Calculated properties

Formula; Space group; Case; Method; E_f [eV/atom]
Ti3B; Pmn21; -; DFT-r2SCAN; -0.43
rhombohedral BaY₂MnHPO₂F₂; No. 160; -; DFT-r2SCAN; -2.79
rhombohedral Zn₂MnSnO₆; No. 146; -; r2SCAN+U+rVV10; -1.81
NaLa2Os3O11; Pn-3; -; DFT-r2SCAN; -1.99
ThTi6N2; P21212; -; DFT-r2SCAN; -0.94
orthorhombic Sn₃O₅; No. 71; -; r2SCAN+rVV10; -1.57
triclinic YMoSbO₇; No. 2; -; r2SCAN+rVV10; -2.46
Cu2PtGe; Pmmn; no spin; DFT-r2SCAN; -0.16
trigonal molybdenum sulfide selenide (MoSeS); No. 164; -; r2SCAN+rVV10; -0.86
Ba4Mn2TaSbO11F; Cmc21; -; DFT-r2SCAN; -2.79
triclinic Sc₄Ge₄NO₂F₂₇; No. 1; -; r2SCAN+rVV10; -3.08
triclinic Cu₃InAlBi₃; No. 1; -; r2SCAN+rVV10; -0.07
triclinic Mg₄BeSi₅F₃₀; No. 1; -; DFT-r2SCAN; -3.55
Ni11Sb; P4/nmm; -; DFT-r2SCAN; 0.00
orthorhombic Ru₂VO₆; No. 58; -; r2SCAN+U; -1.66
cubic Zr₄CN₃; No. 221; -; DFT-r2SCAN; -1.74